Calculated properties

Calculations on NiIr$_{3}$ in I4/mmm with r2SCAN yield a V$_{zz}$(Ni) of -0.64 ×10²¹ V/m², an EFG asymmetry (Ni) of 0.00, an absolute value of the nuclear quadrupole coupling constant of nickel of 2.49 MHz and a highest zero-field quadrupole resonance frequency of the Ni nuclei of 1.25 MHz.
With r2SCAN, we obtain for PbTc2O3F6 in P-3m1 a μ_0M_s of 0.038 T and a spin polarization at the Fermi level of 1 %.